* monoclinic HfO$_2$, complex of a Ca atom occupying a Hf lattice site and a Si atom occupying a Hf lattice site, most favourable atomic arrangement for each defect charge: HSE06 (remark: not checked against measurements) relaxation volume in charge state -2 with the Fermi level at the valence band maximum 8.7 Å3, relaxation volume of the defect with charge -2, electron chemical potential at the CBM 8.6 Å3, strain derivative of the defect formation energy, dE_f/dε, for biaxial tension in the (001) plane, q = -2, E$_F$ at the VBM -137 meV/%, formation energy change per unit tensile strain under [100] uniaxial stress, q = -2, E$_F$ at the valence band maximum -184 meV/%
* wurtzite AlN (P63mc), Ca on Al's site next to Hf on Al's site, in its lowest form at each charge: HSE06 (remark: not checked against measurements) relaxation volume in charge state 0 20.0 Å3, slope of the defect formation energy versus biaxial strain in the (001) plane (tensile positive) for charge state 0 -501 meV/%, dE_f/dε (uniaxial stress ∥ [100], tensile ε > 0, q = 0) -178 meV/%
* c-Si, complex of substitutional Al and substitutional Au, most favourable atomic arrangement for each defect charge: r²SCAN relaxation volume in charge state -1 with the Fermi level at the valence band maximum 6.8 Å3, relaxation volume of the defect with charge -1, electron chemical potential at the CBM 9.6 Å3, lower bound over defect orientations of the formation energy change per unit tensile biaxial strain in the (001) plane, charge -1, Fermi level at VBM -95 meV/%, upper bound over defect orientations of the formation energy change per unit tensile biaxial strain in the (001) plane, charge -1, Fermi level at VBM -31 meV/%, minimum ∂E$_{form}$/∂ε over orientations, uniaxial tension along [110] with lateral relaxation, charge state -1, Fermi level at E$_v$ -121 meV/%, formation energy change per unit tensile strain under [110] uniaxial stress, highest value over orientations, q = -1, E$_F$ at the valence band maximum 33 meV/%
* 4H-SiC, complex of a P atom occupying a Si lattice site and a Ti atom occupying a Si lattice site, most favourable atomic arrangement for each defect charge: DD-r²SCAN (remark: not checked against measurements) relaxation volume in charge state 0 4.6 Å3, slope of the defect formation energy versus biaxial strain in the (001) plane (tensile positive) for charge state 0 -182 meV/%, rate of change of the formation energy with uniaxial-stress tensile strain along [100], q = 0, lowest value over orientations -106 meV/%, dE_f/dε for uniaxial stress ∥ [100] (ε > 0 in tension, q = 0, max. over orientations) -50 meV/%
* α-Al$_2$O$_3$ (No. 167), complex of a Si atom occupying an Al lattice site and a Si atom occupying an Al lattice site, most favourable atomic arrangement for each defect charge: DD-r²SCAN (remark: not checked against measurements) relaxation volume in charge state -2 with the Fermi level at the valence band maximum 20.9 Å3, relaxation volume of the defect with charge -2, electron chemical potential at the CBM 4.8 Å3, strain derivative of the defect formation energy, dE_f/dε, for biaxial tension in the (001) plane, q = -2, E$_F$ at the VBM -787 meV/%, formation energy change per unit tensile strain under [100] uniaxial stress, q = -2, E$_F$ at the valence band maximum -278 meV/%
* HfZrO4 (Pc), Y on Zr's site next to a vacancy of O, an ordered alloy, in its lowest form at each charge: HSE06 (remark: not checked against measurements) relaxation volume in charge state +2 with the Fermi level at the valence band maximum 5.6 Å3, relaxation volume of the defect with charge +2, electron chemical potential at the CBM 9.1 Å3